1. Br loss from SiHBr₂* to give SiHBr* and Br* on the Si-terminated (10-11) facet of hexagonal-phase MoSi₂: rev-vdW-DF2 (remark: the surface itself rearranges; the path may not begin at the reactant's pose) stretched Si-Br bond length in the TS geometry (bond breaking) 2.67 Å, ZPE(TS) − ZPE(reactant state) -0.02 eV